DFT results

Mo2SeS3, sheet / CHGNet 0.3.0 (machine-learned potential) (remark: without LO-TO splitting) / ω$_{max}$(Γ): 402 cm⁻¹